Computed values

chalcopyrite Sb<sub>2</sub>SiZn by r2SCAN meta-GGA -> lattice parameter along the a axis 6.064 Å, c lattice constant 11.94 Å
TeZr<sub>3</sub> (P4/mmm) by DFT (PBEsol) -> stiffness matrix element C13 65.18 GPa, stiffness matrix element C33 183.9 GPa, stiffness matrix element C44 60.77 GPa, Hill-averaged Poisson ratio 0.282, isotropic aggregate V<sub>P</sub> 4.887 km s⁻¹, isotropic aggregate V<sub>S</sub> 2.693 km s⁻¹